Ca1 O6 Sc2 Sn1 (space group R-3) by DFT (PBE) (remark: without LO-TO splitting) -> highest zone-center phonon frequency 637 cm-1